polar Pca2₁ HfO2 with cation-site Sc and anion-site F fractions of 12.5% and 6.25% respectively, fully relaxed Hf28Sc4O60F4 supercell, one special quasi-random structure
functional: DFT (r2SCAN)
remark: not checked against measurements
bulk modulus K (VRH): 210 GPa
Hill shear modulus, GH: 111 GPa